Calculated properties

Task: estimate the HSE06 result for the (110) surface of ZnHfN2 [I-42d] (9.9 Å film).
Answer: mean nearest-neighbor separation 2.010 Å, extent of the slab's atomic coordinates along the surface normal 8.492 Å and minimum distance between any two atoms 1.926 Å

Task: estimate the r2SCAN result for Sc2IrAl(110) surface [P4/mmm, No. 123] (4.7 Å thin film).
Answer: mean nearest-neighbor separation 2.711 Å, extent of the slab's atomic coordinates along the surface normal 2.429 Å and minimum distance between any two atoms 2.638 Å

Q: What does HSE06 give for rhombohedral ScCuO2(11-20) surface (9.6 Å thin film)?
A: The mean nearest-neighbor separation is 1.879 Å, the extent of the slab's atomic coordinates along the surface normal is 7.966 Å and the minimum distance between any two atoms is 1.821 Å.

Q: What does PBEsol give for the (101) surface of CrPt [P4/mmm] (10.8 Å film) (remark: not the ground state; doubtful)?
A: The mean nearest-neighbor separation is 2.598 Å, the extent of the slab's atomic coordinates along the surface normal is 8.712 Å and the minimum distance between any two atoms is 2.574 Å.